Compound & System & Functional & Remark & Shift in Mo 3d5/2 core ionisation energy relative to molybdenum attached to 6 F in MoF$_{6}$ gas [eV] \\
\hline
fluorinated m-HfO$_{2}$(001) with 7.6 bridging F/nm² & Mo atom (bonded to 6 F, and to O of the surface) of intact adsorbed MoF6, adsorbed at a surface density of 0.95 × 10¹⁴ per cm² & PBEsol ΔSCF on r2SCAN+rVV10 geometries & not checked against measurements; one of several forms of this termination; the surface is metastable, as it has a lower form; partly dissociated, with a bond stretched by over 18%; at best metastable, as a reacted form is lower; less sure, as electrons probably drifted into a level that the hole pulls down; less sure for a transition metal in a compound & -2.48 \\